First-principles data

bare NiSi(010), in the setting Pnma, whose b is the shortest axis, reacted SF4 (split into F2S (on Ni) and 2 × F (on Si)), coverage 0.89 per nm² | r2SCAN on r2SCAN+rVV10 geometries (remark: the thin slab distorts; the surface is metastable, as it has a lower form; other products may be lower) | work function with the adsorbate present: 5.32 eV